Calculations on Te₂Se [Pnnm] with r²SCAN + SOC yield a valence-band spin splitting of 0.00 meV, a valence-band spin-splitting coefficient α of 0.00 eV Å, a spin splitting of the conduction band of 0.00 meV and a CB spin-splitting coefficient α of 0.00 eV Å.
With r²SCAN+rVV10, we obtain for Cs₃NdSm₂Te₆ (cesium neodymium samarium telluride) [C2/m] a m_e* (DOS) of 1.2 m₀, a N_c at 300 K of 3.3e+19 cm⁻³, an energy difference between the first and second conduction bands of 0.27 eV, a hole mass of 0.54 m₀, a m_dh* of 1.1 m₀ and an effective valence band density of states (300 K) of 2.9e+19 cm⁻³.